Within r2SCAN, the recoil ejection of F from the surface of initially bare diamond(100), with symmetric dimers (2×1), then modified (added F: 4.0 per nm²) (kick along the outward normal to the F atom, which has 1 F-C bond to the surface and is outermost, 1.01 nm² cell at 0 K) is found to have a length of its F-C bond to the surface (before the kick) of 1.38 Å and a Bader charge of the kicked F (before the kick) of -0.66 e.